In1 N1 Sc2 Y1 (space group No. 123) by PBEsol -> N(E) within ~0.4 eV of EF 0.471 states/eV per atom
Ge3ScGaTe6 (space group R3m) by r2SCAN+rVV10 -> N(E) within ~0.4 eV of EF 0.313 states/eV per atom
Pd3 Ti1 Zn6 Zr2 (space group No. 44) by AM05 -> N(E) within ~0.4 eV of EF 0.456 states/eV per atom
ordered Ta₂.₅Nb₀.₅Si (space group No. 115) by PBEsol -> N(E) within ~0.4 eV of EF 0.944 states/eV per atom, maximum phonon frequency at Γ (simulation cell) 268.2 cm^-1